Simulation summary

SOGGA run on Nb2 O6 Pb1 [C2/m] finished: hole mass (harmonic mean over directions) = 0.708 m_e
r2SCAN+D4 run on Cd2 Hg2 Mg1 S6 Zn1 [Cm] finished: mean electron mass = 0.15 electron masses